Simulation summary

## monoclinic CuBaAsSe3 (P2_1/m, #11)
HSE06 hybrid DFT results
theoretical bandgap: 0.79 eV

## tetragonal Bi4AuPd15 (P4/mmm, #123)
r2SCAN meta-GGA results
theoretical E_gap with SO coupling: 0.00 eV

## trigonal Nb3S4 (P-3m1, #164)
r2SCAN+rVV10 results
Bader volume averaged over Nb sites: 13.4 Å^3
Bader volume averaged over S sites: 19.9 Å^3

## orthorhombic Zn4AgPdLa2 (Amm2, #38)
r2SCAN meta-GGA results
per-atom electron population of the occupied Ag(4d) states: 9.7
centre of gravity of the occupied Ag 4d states with respect to the Fermi energy: -5.49 eV
per-atom electron population of the occupied Zn(3d) states: 10
centre of gravity of the occupied Zn 3d states with respect to the Fermi energy: -7.36 eV